Calculated properties

formula; space group; system; method; enthalpy relative to the fcc structure [meV/atom]
Xe; R-3m; external pressure of 4 GPa; r2SCAN+rVV10; -0.14